Computed values

With transition-state theory on r²SCAN+rVV10, we obtain for the reaction Ru(C6H6)(chd) → Ru(C6H6)* + chd (Ru(C6H6)(chd) = (benzene)(1,3-cyclohexadiene)ruthenium) at a full inhibitor layer of acetic acid (bound by AcOH + OH* → C2H3O2* + H2O; 3.4 per nm²) on amorphous SiO2 with 4.1 OH per nm² (1.45 nm² cell, gas at 10 Pa) (remark: not checked against measurements; from a constrained structure, not a true saddle; one patch of a glass that a learned potential made; the constraint may raise the top; the products lie above the transition state; the separated products may be too high; the slab has a lower form; with estimated vibrations) a log10 of the net rate per site in s⁻¹ at 150 °C, for this reaction in the absence of competing ones of -28.7, a log10 of the net rate per site in s⁻¹ at 250 °C, for this reaction in the absence of competing ones of -22.8 and a log10 of the net rate per site in s⁻¹ at 350 °C, for this reaction in the absence of competing ones of -19.2.
With transition-state theory on r²SCAN+rVV10, we obtain for the reaction HfCp(NMe2)3 → C11H22HfN3* + H* (by C-H scission; HfCp(NMe2)3 = (cyclopentadienyl)tris(dimethylamido)hafnium) at a full inhibitor layer of methanethiol (bound by MeSH → CH3S* + ½ H2; 6.1 per nm²), less one molecule per cell, on clean Cu(111) (at a gas pressure of 10 Pa, in a 1.48 nm² simulation cell) (remark: not checked against measurements; a product has no bond to the surface, and might desorb; an unconfirmed saddle; assumes that the H is carried off; the inhibitors move aside, over an unknown barrier; with estimated vibrations) a log10 of the net rate per site in s⁻¹ at 150 °C, for this reaction in the absence of competing ones of -2.0, a log10 of the net rate per site in s⁻¹ at 250 °C, for this reaction in the absence of competing ones of -2.1 and a log10 of the net rate per site in s⁻¹ at 350 °C, for this reaction in the absence of competing ones of -2.2.
Calculations on the reaction Mo(PhEt)2 → C16H19Mo* + H* (by C-H scission; Mo(PhEt)2 = bis(ethylbenzene)molybdenum) at a full inhibitor layer of butanal (bound by butanal → C4H7O* + ½ H2; 4.0 per nm²), less one molecule per cell, on clean W(110) (at a gas pressure of 10 Pa, in a 1.48 nm² simulation cell) with transition-state theory on optB88-vdW//r²SCAN+rVV10 (remark: not checked against measurements; assumes that the H is carried off; with estimated vibrations) yield a log10 of the net rate per site in s⁻¹ at 150 °C, for this reaction in the absence of competing ones of 4.2, a log10 of the net rate per site in s⁻¹ at 250 °C, for this reaction in the absence of competing ones of 4.0 and a log10 of the net rate per site in s⁻¹ at 350 °C, for this reaction in the absence of competing ones of 3.3.
Calculations on the reaction [C4H9S]* + MoCl5 → Cl* + [C4H9S]MoCl4 at a full inhibitor layer of butanethiol (bound by BuSH + OH* → C4H9S* + H2O; 5.6 per nm²), less one molecule per cell, on Cu2O(100) with a bridging OH density of 5.6 nm⁻², as a model of the native oxide on Cu (at a gas pressure of 10 Pa, in a 1.43 nm² simulation cell) with transition-state theory on rev-vdW-DF2//r²SCAN+rVV10 (remark: not checked against measurements; from a constrained structure, not a true saddle; the products lie above the transition state; with estimated vibrations) yield a log10 of the net rate per site in s⁻¹ at 250 °C, for this reaction in the absence of competing ones of -5.2, a log10 of the net rate per site in s⁻¹ at 400 °C, for this reaction in the absence of competing ones of -4.3 and a log10 of the net rate per site in s⁻¹ at 550 °C, for this reaction in the absence of competing ones of -3.7.
With transition-state theory on optB88-vdW//r²SCAN+rVV10, we obtain for the reaction [C2H6N]* + Mo(PhEt)2 → [C2H6N]Mo(PhEt)* + PhEt (Mo(PhEt)2 = bis(ethylbenzene)molybdenum) at a full inhibitor layer of bis(dimethylamino)dimethylsilane (bound by SiMe2(NMe2)2 → SiC4H12N* + C2H6N*; 1.1 per nm²), less one molecule per cell, on bare TiN(100) (1.78 nm² cell, gas at 10 Pa) (remark: not checked against measurements; a structure isn't fully relaxed; from a constrained structure, not a true saddle; its electronic state is in doubt; the separated products may be too high; the true top may be higher; with estimated vibrations) a log10 of the net rate per site in s⁻¹ at 150 °C, for this reaction in the absence of competing ones of -15.5, a log10 of the net rate per site in s⁻¹ at 250 °C, for this reaction in the absence of competing ones of -12.9 and a log10 of the net rate per site in s⁻¹ at 350 °C, for this reaction in the absence of competing ones of -11.1.
Calculations on the reaction Ru(tmm)(CO)3 → Ru(tmm)(CO)2* + CO* (Ru(tmm)(CO)3 = tricarbonyl(trimethylenemethane)ruthenium) at a full inhibitor layer of (dimethylamino)trimethylsilane (bound by SiMe3(NMe2) → SiC5H14N* + ½ H2; 2.0 per nm²) on bare Co(0001) (1.47 nm² cell, gas at 10 Pa) with transition-state theory on r²SCAN+rVV10 (remark: not checked against measurements; from a constrained structure, not a true saddle; the inhibitors move aside, over an unknown barrier; the top may be a constrained point on the way into the layer; with estimated vibrations) yield a log10 of the net rate per site in s⁻¹ at 150 °C, for this reaction in the absence of competing ones of 1.4, a log10 of the net rate per site in s⁻¹ at 250 °C, for this reaction in the absence of competing ones of 0.7 and a log10 of the net rate per site in s⁻¹ at 350 °C, for this reaction in the absence of competing ones of 0.0.
With transition-state theory on ωB97M-V//r²SCAN+rVV10, we obtain for the reaction OH* + BuPO3H2 → O2P(OH)Bu* + H2O (BuPO3H2 = butylphosphonic acid) on amorphous Ta2O5 with 4.7 OH per nm² (1.27 nm² cell, gas at 10 Pa) (remark: r2SCAN+rVV10 missed its lab check on sticking probabilities; a higher saddle may lie on the way; a lower path may exist; one patch of a glass that a learned potential made; the slab has a lower form; with estimated vibrations) a log10 of the net rate per site in s⁻¹ at 150 °C, for this reaction in the absence of competing ones of 2.0, a log10 of the net rate per site in s⁻¹ at 250 °C, for this reaction in the absence of competing ones of 4.2, a log10 of the net rate per site in s⁻¹ at 350 °C, for this reaction in the absence of competing ones of 4.3 and a log10 of the net rate per site in s⁻¹ at 450 °C, for this reaction in the absence of competing ones of 4.2.
With transition-state theory on optB88-vdW//r²SCAN+rVV10, we obtain for the reaction O-H* + MoO2Cl2 → O-MoO2Cl* + HCl at a full inhibitor layer of 1,3-diisopropylimidazol-2-ylidene (bound by IiPr → IiPr*; 0.9 per nm²) on amorphous Al2O3 with 7.2 OH per nm² (1.11 nm² cell, gas at 10 Pa) (remark: not checked against measurements; one patch of a glass that a learned potential made; the slab has a lower form; with estimated vibrations) a log10 of the net rate per site in s⁻¹ at 250 °C, for this reaction in the absence of competing ones of 4.2, a log10 of the net rate per site in s⁻¹ at 400 °C, for this reaction in the absence of competing ones of 4.2 and a log10 of the net rate per site in s⁻¹ at 550 °C, for this reaction in the absence of competing ones of 4.1.